crystal  symmetry  case  experiment  functional  elastic-constant Debye temperature TD [K]
AlN  P63/mmc  started as NiAs type  AlN (hexagonal, P63mc): Debye temperature = 903 K (from elastic constants, from single-crystal elastic constants)  MACE-MPA-0 (machine-learned potential)  1220